Computed values

Crystal; Symmetry; System; lab value; Functional; Remark; Result
MgTiRh4Zn2; P4/mmm, #123; [100], [001] shear strain component = +3.6%; -; PET-OMAD-S (machine-learned potential); -; "energy relative to the unstrained cell 5.459 meV/atom; shear stress 3.557 GPa"
Hf3Rh2PdAl3; P-62m; -3% biaxial strain in the (0001) plane, other dimensions held; -; GGA-PBEsol; doubtful; energy relative to the unstrained cell 36.55 meV/atom
C4H5N3O2; P1, #1; +2% axial strain in the [010] direction; -; SOGGA; -; hole mass (harmonic mean over directions) 1.808 m_e
Sr2Ca2Bi2Se; I4/mmm, #139; 1 GPa; -; GGA-PBEsol; -; volume 33.9 Å³ per atom
Pb3HgSe2Te2; R-3m, #166; -; -; M06-SX; -; calculated smallest direct gap 1.234 eV
Ti2ZrC; P63/mmc; -; -; GGA-PBEsol; -; volume 15.1 Å³ per atom
C2H2N4O12; P21/c, #14; +2.4% (010) biaxial strain; -; r²SCAN+D3(BJ); -; "longest distance from O to its first shell of neighbours 1.479 Å; strain normal to the (010) plane -1.320 %"
SrCu6F8; R-3, #148; -; -; r²SCAN; doubtful; lattice constant c 8.839 Å
Mo3VS8; P-6m2, #187; 1.5 GPa; -; rev-vdW-DF2; -; volume 17.1 Å³ per atom
Zr2Si; P63/mmc, #194; -; Zr2Si (CuAl2 type, I4/mcm): formation enthalpy = -50 kcal/mol (298 K); DFT-LDA; doubtful: it includes the strain energy of another functional's geometry; formation energy -0.66 eV per atom
La4RhAg2In; R-3m, #166; +3% (0001) biaxial strain; -; PET-OMAD-S (machine-learned potential); -; "energy relative to the unstrained cell 14.48 meV/atom; mean in-plane stress, positive in tension 2.875 GPa"
Cu2CoSn; F-43m, #216; -; -; r²SCAN; -; "density 9.522 g/cm³; mean distance to the nearest neighbour 2.584 Å; lattice constant a 5.968 Å; mean distance from the Cu site to its 8 nearest neighbours 2.584 Å"